First-principles data

| Formula | System | Functional | Remark | Work function [eV] |
|---|---|---|---|---|
| AsSeCl | neutral Cl vacancy in a sheet, periodic cell with 36 atoms | DFT-LDA | doubtful | 4.82 |
| GaN (gallium nitride) | (110)-oriented film, t ≈ 8 Å, outermost Ga atoms replaced with In | GGA-PBEsol | doubtful | 3.88 |